Calculations on off-center N_Ni paired with off-center O_Ni in nickel monoaluminide (NiAl) (#221) (CsCl-type, 108-site supercell, N–O separation 2.72 Å, lattice-site separation 2.86 Å, no shared host neighbors, N coordinated to 1 Ni and 4 Al, O to 4 Al) with r2SCAN yield a nearest O–Al separation of 1.92 Å and an off-centre shift of oxygen relative to its lattice site of 1.42 Å. With r2SCAN, we obtain for the W-O pair (W on Al's site and interstitial O) in Al (Fm-3m) (108-site supercell, 5.23 Å apart, sharing no host neighbours, O beside 4 Al) a nearest O–Al separation of 1.85 Å. Calculations on the interstitially O-doped Σ5 (210)[001] symmetric tilt GB in CsCl-type RuAl (GB solute coverage = 0.84 atoms nm⁻²) with r2SCAN yield a nearest-neighbour O–Al spacing (minimum) of 1.77 Å, a nearest-neighbour O–Ru spacing (minimum) of 2.20 Å and an additional expansion perpendicular to the boundary plane vs. the clean boundary of 0.06 Å.